Simulation summary

a-CaMgSi2O6, reaction Mg-O + NH3 → Mg-NH2 + H-O of one molecule with one Mg-O bond, at one 1.96 Å bond picked as typical, with the attacked Mg bonded to 4 O, and the leaving O to 1 Si, 1 Mg and 1 Ca at angles of 104° and 127° to the bond, with the molecule beside it, before it reacts / r2SCAN+rVV10 (remark: a learned potential made the glass; other bonds change too) / distance of the departing oxygen atom from the attacked magnesium atom 1.98 Å / Mg–N_mol distance at the attacked Mg 3.60 Å / N–H distance (N from the molecule, H the transferred atom) 1.02 Å / r(leaving O···transferred H) 2.43 Å